Within PBEsol, Ga8S8Te3Se [Pmm2, no. 25] is found to have an enthalpy of mixing ΔH_mix from the I41md end members Ga2S2Te and Ga2S2Se of 1.492 meV per atom.
In3BiTe4 [I4/mmm] was studied in r²SCAN, where its electronic density of states near the Fermi level (within about 0.4 eV) equals 0.446 states/eV per atom.